{"formula": "ordered Ga0.4Al0.6P0.2As0.8", "sg": "#44", "case": "(010) face, 8.0 Å thick film", "xc": "DFT (r2SCAN)", "EA [eV]": 4.08}
{"formula": "ordered In0.75Ga0.25P0.75Sb0.25", "sg": "#38", "case": "(010) face, 8.4 Å thick film", "xc": "DFT (PBEsol)", "EA [eV]": 4.24}
{"formula": "BaPbCl4", "sg": "#123", "case": "(101) face, 12.2 Å thick film", "xc": "v2-sregTM", "EA [eV]": 3.68}
{"formula": "Cu2ZrS3", "sg": "#12", "case": "(001) face, 6.4 Å thick film", "xc": "DFT (r2SCAN)", "EA [eV]": 4.01}
{"formula": "rubidium calcium trifluoride (RbCaF3)", "sg": "#127", "case": "(100) face, 12.5 Å thick film", "xc": "r2SCAN+D3(BJ)-ATM", "EA [eV]": 1.16}
{"formula": "ordered In0.8Ga0.2As0.4Sb0.6", "sg": "#44", "case": "(100) face, 8.9 Å thick film", "xc": "hybrid DFT (HSE06)", "EA [eV]": 3.74}
{"formula": "La2LuScO6", "sg": "#156", "case": "(11-20) face, 3.7 Å thick film", "xc": "sX-LDA", "EA [eV]": 1.29}
{"formula": "ordered InGaS0.5Te2.5", "sg": "#8", "case": "(010) face, 8.3 Å thick film", "xc": "DFT (r2SCAN)", "EA [eV]": 3.99}
{"formula": "InGa5TeSe5", "case": "neutral v_Se defect (site 1 of 5) in a sheet, 36-site supercell", "xc": "DFT (PBEsol)", "remark": "doubtful", "EA [eV]": 4.62}
{"formula": "MgC2", "sg": "P42/mnm", "case": "(110) surface, 8.3 Å film", "xc": "DFT-LDA", "EA [eV]": 3.96}
{"formula": "VNbO4", "sg": "#12", "case": "(110) face, 7.3 Å thick film", "xc": "hybrid DFT (HSE06)", "EA [eV]": 3.51}
{"formula": "Ac2S2Te", "sg": "#164", "case": "(11-20) face, 7.3 Å thick film", "xc": "TASK", "EA [eV]": 1.15}